compound  symmetry  system  method  result
cubic AuNi3  Pm-3m  -  SCAN  DOS near E_F (about ±0.2 eV) 1.455 states/eV per atom; Fermi-surface average of v_F 2.343 10⁵ m/s; spin polarization near the Fermi level -79.15 %; highest spin moment of any atom 0.762 μ_B
tetragonal LaAg2Sn2  I4/mmm  -  DFT-r2SCAN  DOS near E_F (about ±0.2 eV) 0.253 states/eV per atom; intraband plasma frequency ω_p (isotropic average) 3.907 eV; free-carrier plasma energy in the ab plane 4.116 eV; intraband plasma frequency ω_p (E ∥ c) 3.451 eV; orientation-averaged ρλ product 25.84 10⁻¹⁶ Ω m²; ρλ figure of merit for basal-plane transport 25.00 10⁻¹⁶ Ω m²
tetragonal ordered In0.75Ga0.25Bi  P-4m2  -  WC  DOS near E_F (about ±0.2 eV) 0.145 states/eV per atom
δ′-NbN  P6_3/mmc  +0.8% uniaxial strain parallel to [0001]  r2SCAN+rVV10  DOS near E_F (about ±0.2 eV) 0.180 states/eV per atom; Fermi-surface average of v_F 4.365 10⁵ m/s; E_strain 1.202 meV per atom; applied uniaxial stress (σ > 0 for tension) 4.927 GPa
D022 VPd3  I4/mmm  +3% shear strain between [100] and [001]  r2SCAN+rVV10  DOS near E_F (about ±0.2 eV) 0.811 states/eV per atom; Fermi-surface average of v_F 3.330 10⁵ m/s; spin polarization near the Fermi level 43.07 %; highest spin moment of any atom 1.438 μ_B
Hf2ZrRuN4  P4mm  -  DFT-r2SCAN  DOS near E_F (about ±0.2 eV) 0.347 states/eV per atom
tetragonal RhAu2Zn3  P4/mmm  with the lattice vectors of RhNi2Zn3  r2SCAN+rVV10  DOS near E_F (about ±0.2 eV) 0.268 states/eV per atom
Ti3Rh  Pm-3n  -  vdW-DF-C09  DOS near E_F (about ±0.2 eV) 1.465 states/eV per atom
MAX-phase Hf2SnN  -  -  TM  DOS near E_F (about ±0.2 eV) 0.374 states/eV per atom
tetragonal Zr2MoAg  P4/mmm  -  DFT-PBEsol  DOS near E_F (about ±0.2 eV) 0.844 states/eV per atom; Fermi-surface average of v_F 3.802 10⁵ m/s; shear modulus (VRH average) 34.64 GPa; Young's modulus (Voigt–Reuss–Hill average) 95.62 GPa; c11 211.2 GPa; c12 113.5 GPa
rhombohedral Mg3Rh3In  R-3m  -  WC  DOS near E_F (about ±0.2 eV) 0.284 states/eV per atom
orthorhombic CaLaIrCu  Amm2  -  DFT-HSE06  DOS near E_F (about ±0.2 eV) 0.496 states/eV per atom; Fermi-surface average of v_F 4.432 10⁵ m/s; shear modulus (VRH average) 28.43 GPa; Young's modulus (Voigt–Reuss–Hill average) 74.03 GPa; VRH Poisson's ratio 0.302; longitudinal acoustic velocity (polycrystalline average) 3.635 km/s